Task: estimate the r2SCAN meta-GGA result for cubic O6SiSnSr2 (space group Fm-3m).
Answer: average electron effective mass 0.30 m₀

Task: estimate the r2SCAN meta-GGA result for matlockite-type BaClH.
Answer: computed electronic band gap 3.79 eV